Computed values

monoclinic BaV3O8 (space group P2_1/m, monoclinic), (001) surface plane, slab: large by the study of adsorption in HSE06+D4 (starting from r2SCAN's structures) => adsorption energy of OH by HSE06+D4 1.67 eV
NiO (space group Fm-3m), (311) surface, slab: large by the study of adsorption in HSE06+D4 (starting from r2SCAN's structures) => adsorption energy of OH by HSE06+D4 -0.309 eV
murdochite-type Ni6MnO8, (311) surface plane by the study of adsorption in HSE06+D4 (starting from r2SCAN's structures) => adsorption energy of OH by HSE06+D4 -0.44 eV
orthorhombic Mg4MnO5 (space group Immm, orthorhombic), (010) surface plane by the study of adsorption in HSE06+D4 (starting from r2SCAN's structures) => adsorption energy of OH by HSE06+D4 0.47 eV
monoclinic KV3O7 (space group C2/m, monoclinic), (001) surface plane by the study of adsorption in HSE06+D4 (starting from r2SCAN's structures) => adsorption energy of OH by HSE06+D4 2.00 eV
ScGaO3 (space group C2/m), (100) surface, slab: large by the study of adsorption in HSE06+D4 (starting from r2SCAN's structures) => adsorption energy of OH by HSE06+D4 2.17 eV
monoclinic InV3O9 (space group C2/c, monoclinic), (100) surface plane, slab: large by the study of adsorption in HSE06+D4 (starting from r2SCAN's structures) => adsorption energy of OH by HSE06+D4 1.42 eV
thortveitite (Sc2Si2O7), (110) surface plane by the study of adsorption in HSE06+D4 (starting from r2SCAN's structures) => adsorption energy of OH by HSE06+D4 1.96 eV
hollandite-type MnO2, (110) surface plane by the study of adsorption in HSE06+D4 (starting from r2SCAN's structures) => adsorption energy of OH by HSE06+D4 1.69 eV
orthorhombic Y2Ni2In (space group Cmmm, orthorhombic), (010) surface plane by the study of adsorption in HSE06+D4 (starting from r2SCAN's structures) => adsorption energy of OH by HSE06+D4 -1.91 eV, adsorption energy of Cl by HSE06+D4 -2.75 eV, adsorption energy of Cl less that of OH by HSE06+D4 -0.84 eV
trirutile Al2TeO6, (101) surface plane by the study of adsorption in HSE06+D4 (starting from r2SCAN's structures) => adsorption energy of OH by HSE06+D4 1.81 eV
Ba2Nd2Fe4O11 (space group Cmmm), (110) surface by the study of adsorption in HSE06+D4 (starting from r2SCAN's structures) => adsorption energy of OH by HSE06+D4 0.17 eV
monoclinic Ca2Ni3O8 (space group C2/m, monoclinic), (100) surface plane, slab: large by the study of adsorption in HSE06+D4 (starting from r2SCAN's structures) => adsorption energy of OH by HSE06+D4 1.26 eV
La3AlO6 (space group Cmc21), (110) surface by the study of adsorption in HSE06+D4 (starting from r2SCAN's structures) => adsorption energy of OH by HSE06+D4 1.11 eV
tetragonal CaPd2Au4 (space group I4/mmm, tetragonal), (110) surface plane by the study of adsorption in HSE06+D4 (starting from r2SCAN's structures) => adsorption energy of OH by HSE06+D4 0.04 eV, adsorption energy of O by HSE06+D4 1.60 eV, adsorption energy of O less that of OH by HSE06+D4 1.56 eV
MgAl2O4 spinel (space group Fd-3m), (100) surface by the study of adsorption in HSE06+D4 (starting from r2SCAN's structures) => adsorption energy of OH by HSE06+D4 1.90 eV
rhombohedral MgZr(BO3)2 (space group R-3, rhombohedral), (01-12) surface plane by the study of adsorption in HSE06+D4 (starting from r2SCAN's structures) => adsorption energy of OH by HSE06+D4 2.10 eV
Mg3Ni3MnO8 (space group C2/m), (10-1) surface, slab: large by the study of adsorption in HSE06+D4 (starting from r2SCAN's structures) => adsorption energy of OH by HSE06+D4 -0.61 eV
rhombohedral Pd3Pb2Se2 (space group R-3m, rhombohedral), (0001) surface plane by the study of adsorption in HSE06+D4 (starting from r2SCAN's structures) => adsorption energy of OH by HSE06+D4 0.34 eV, adsorption energy of O by HSE06+D4 2.28 eV, adsorption energy of O less that of OH by HSE06+D4 1.94 eV
monoclinic Sn3WO6 (space group C2/c, monoclinic), (001) surface plane by the study of adsorption in HSE06+D4 (starting from r2SCAN's structures) => adsorption energy of OH by HSE06+D4 0.86 eV
tetragonal Na2Sm2Ti3O10 (space group I4/mmm, tetragonal), (001) surface plane by the study of adsorption in HSE06+D4 (starting from r2SCAN's structures) => adsorption energy of OH by HSE06+D4 2.259 eV
orthorhombic La2Ti2O7 (space group Cmc2_1, orthorhombic), (010) surface plane by the study of adsorption in HSE06+D4 (starting from r2SCAN's structures) => adsorption energy of OH by HSE06+D4 2.223 eV
rhombohedral La3YO6 (space group R-3, rhombohedral), (21-34) surface plane by the study of adsorption in HSE06+D4 (starting from r2SCAN's structures) => adsorption energy of OH by HSE06+D4 1.25 eV